Computed values

monoclinic ordered PbS₀.₅Se₀.₂₅Te₀.₂₅ (space group Pm) / DFT (PBEsol) (remark: doubtful: the cells may differ in a second way, such as a distortion that only some of them made, so their differences needn't come from the stated change) / electron effective mass m*: 0.32 m0
rhombohedral ordered LiTa₀.₅Nb₀.₅O₃ (space group R3), superlattice with 2/2 periodicity / DFT (PBEsol) (remark: doubtful) / electron effective mass m*: 1.21 m0